{"formula": "orthorhombic ordered WGe0.5Si1.5", "sg": "Amm2", "case": "(010) slab, 11.5 Å thick layer", "xc": "r²SCAN", "electronic density of states near the Fermi level (within about 0.2 eV) [states/eV per atom]": 0.478}
{"formula": "orthorhombic ordered W0.5Mo0.5N", "sg": "Pnnm", "case": "(100) slab, 9.8 Å thick layer", "xc": "PBEsol", "electronic density of states near the Fermi level (within about 0.2 eV) [states/eV per atom]": 0.464}
{"formula": "K4ZnP2", "sg": "R-3m", "xc": "LDA", "theoretical lowest direct band-gap energy E_dir [eV]": 0.887}
{"formula": "monoclinic ordered InSbSe0.5Te2.5", "sg": "Cm", "case": "Bi dopant on a Te site (site 4 of 5), Bi doping level: 10%", "xc": "PBE+D3(BJ)", "electronic density of states near the Fermi level (within about 0.4 eV) [states/eV per atom]": 0.362}
{"formula": "Al4PAsSb2", "sg": "Cm", "xc": "MACE-MPA-0 (machine-learned potential)", "lowest optical-branch frequency at the BZ center (negative for an imaginary mode) [cm^-1]": 65.47}
{"formula": "tetragonal PdPb2", "sg": "I4/mcm", "case": "(101) slab, 11.3 Å thick layer", "xc": "r2SCAN+SOC", "remark": "doubtful", "electronic density of states near the Fermi level (within about 0.2 eV) [states/eV per atom]": 0.434}
{"formula": "orthorhombic Na2S (sodium monosulfide)", "sg": "Pnma", "case": "(010) slab, 6.5 Å thick layer", "xc": "PBEsol", "conduction band minimum below the vacuum level [eV]": 2.3}
{"formula": "trigonal SiWN2", "sg": "P3m1", "case": "(11-20) slab, 4.3 Å thick layer", "xc": "MACE-MPA-0 (machine-learned potential)", "specific surface energy [J/m2]": 1.9}